DFT results

formula	space group	system	functional	remark	result	measured
InAuO₂	P4/mmm	-	vdW-DF2	-	density of states within about 0.2 eV of the Fermi level 0.412 states/eV per atom; mean Fermi velocity 2.595 10⁵ m/s	-
SnSi₅C₆	P3m1	(0001)-plane biaxial strain: -2.4%, cell clamped out of plane	PBE+D3	-	mean electron mass 0.50 electron masses	-
RuAl₂BaO₆	P2₁/m	-	PBEsol	doubtful	largest spin moment on one atom 1.419 μB	-
BiSbSe₃	-	free-standing 2D crystal, isotropic in-plane strain of +2%	r2SCAN	doubtful	ionization potential 5.97 eV	-
ordered PbS₀.₅Te₀.₅	R3̄m	-	PBE	doubtful: it includes the strain energy of another functional's geometry	energy of formation -0.44 eV per atom	-
cubic Laves phase Al₂Lu	Fd3̄m	-	r2SCAN	-	volume 19.0 Å³ per atom	-
TiSiO₄	P3̄m1	-	PBE	-	hole mass (harmonic mean over directions) 1.177 m_e	-
ordered Sn₀.₇₅Si₀.₂₅O₂	R3̄	-1.5% equibiaxial strain in (101̄0)	PBE	-	energy relative to the unstrained cell 6.664 meV/atom; mean in-plane stress, positive in tension -6.639 GPa	-
Al₂CS	P3m1	-2.4% equibiaxial strain in (112̄0)	MACE-MPA-0 (machine-learned potential)	-	energy relative to the unstrained cell 11.72 meV/atom; mean in-plane stress, positive in tension -5.067 GPa	-
AlN	-	-1.6% strain applied along the [0001] axis	PBEsol+D3	-	hole mass (harmonic mean over directions) 0.636 m_e; energy relative to the unstrained cell 2.548 meV/atom; uniaxial stress, positive in tension -4.844 GPa	-
GeS	-	free-standing 2D crystal, isotropic in-plane strain of +3%	PBE	-	mean distance to the nearest neighbour 2.417 Å; height between the outermost atoms 2.546 Å; shortest distance from Ge to its first shell of neighbours 2.417 Å; longest distance from Ge to its first shell of neighbours 2.495 Å	-
Ge4Si	Imma	+1.5% biaxial strain in the (001) plane	SCAN	-	calculated band gap 0.24 eV	unstrained Ge0.8Si0.2 (alloy, Fd-3m): band gap 0.86 eV (single crystal)
Ga₃In₃N₄Sb₂	Cm	-	PBE	doubtful: it includes the strain energy of another functional's geometry	energy of formation 0.10 eV per atom	-
ordered Sn₀.₅Ge₀.₂₅Si₀.₂₅	P4̄m2	+0.5% strain applied along the [110] axis	LAK	-	calculated band gap 0.23 eV	-
ordered AlAs₀.₅Sb₀.₅	P3m1	-1% strain applied along the [0001] axis	PET-OMat-S+D3(BJ) (machine-learned potential)	-	energy relative to the unstrained cell 0.943 meV/atom; uniaxial stress, positive in tension -1.165 GPa	-
stannite-type SnZnCu₂Se₄	-	(100)-plane biaxial strain: +1.5%, cell clamped out of plane	r2SCAN	-	energy relative to the unstrained cell 4.370 meV/atom; mean in-plane stress, positive in tension 1.949 GPa	-